Calculated properties

Ca<sub>3</sub>HfN<sub>6</sub>Zr<sub>2</sub> (space group C2/m), excess electron self-trapped as a small polaron / r2SCAN (remark: no self-trapped carrier was found) / energy gain upon self-trapping 0.00 eV
high-temperature clinoenstatite (MgSiO3) (space group C2/c), self-trapped electron / r2SCAN (remark: no self-trapped carrier was found) / energy gain upon self-trapping 0.00 eV
BiCr<sub>4</sub>O<sub>14</sub>Rb (space group P2<sub>1</sub>/c), self-localized hole / r2SCAN / energy gain upon self-trapping 0.52 eV / energy level above the valence band maximum 1.33 eV / lattice deformation energy 0.81 eV / hopping energy barrier E<sub>hop</sub> 0.27 eV
BaS<sub>4</sub>SnZn (space group Fdd2), excess electron self-trapped as a small polaron / r2SCAN+rVV10 / energy gain upon self-trapping 0.52 eV / energy level below the conduction band minimum 1.36 eV / lattice deformation energy 0.84 eV / hopping energy barrier E<sub>hop</sub> 0.30 eV
AlCu<sub>2</sub>InTe<sub>4</sub> (space group I-4), excess electron self-trapped as a small polaron / r2SCAN+rVV10 (remark: no self-trapped carrier was found) / energy gain upon self-trapping 0.00 eV
AuF<sub>4</sub>Li (space group C2/c), excess electron self-trapped as a small polaron / r2SCAN / energy gain upon self-trapping 1.25 eV / energy level below the conduction band minimum 2.52 eV / lattice deformation energy 1.27 eV / hopping energy barrier E<sub>hop</sub> 0.51 eV
C<sub>8</sub>H<sub>8</sub>O<sub>2</sub> (space group P2<sub>1</sub>/c), excess electron self-trapped as a small polaron / r2SCAN+rVV10 / energy gain upon self-trapping 0.19 eV / energy level below the conduction band minimum 1.15 eV / lattice deformation energy 0.96 eV / hopping energy barrier E<sub>hop</sub> 0.09 eV
BaO<sub>3</sub>Si (space group P2<sub>1</sub>2<sub>1</sub>2<sub>1</sub>), self-localized hole / r2SCAN / energy gain upon self-trapping 0.98 eV / energy level above the valence band maximum 2.52 eV / lattice deformation energy 1.54 eV
Be<sub>2</sub>S<sub>3</sub>Zn (space group Fdd2), excess electron self-trapped as a small polaron / r2SCAN (remark: no self-trapped carrier was found) / energy gain upon self-trapping 0.00 eV
Ga<sub>2</sub>Te<sub>5</sub> (space group I4/m), excess electron self-trapped as a small polaron / r2SCAN+rVV10 (remark: no self-trapped carrier was found) / energy gain upon self-trapping 0.00 eV
BSe<sub>3</sub>Tl<sub>3</sub> (space group P2<sub>1</sub>/m), excess electron self-trapped as a small polaron / r2SCAN+rVV10 (remark: no self-trapped carrier was found) / energy gain upon self-trapping 0.00 eV
α-GeMg<sub>2</sub>O<sub>4</sub>, excess electron self-trapped as a small polaron / r2SCAN (remark: no self-trapped carrier was found) / energy gain upon self-trapping 0.00 eV
AgCuS (space group Pnma), self-trapped hole / r2SCAN (remark: no self-trapped carrier was found) / energy gain upon self-trapping 0.00 eV
GeO (space group Pca2<sub>1</sub>), excess electron self-trapped as a small polaron / r2SCAN+rVV10 (remark: no self-trapped carrier was found) / energy gain upon self-trapping 0.00 eV
PtS<sub>2</sub> (space group R-3m), excess electron self-trapped as a small polaron / r2SCAN+rVV10 (remark: no self-trapped carrier was found) / energy gain upon self-trapping 0.00 eV
AsRuV (space group F-43m), excess electron self-trapped as a small polaron / r2SCAN (remark: no self-trapped carrier was found) / energy gain upon self-trapping 0.00 eV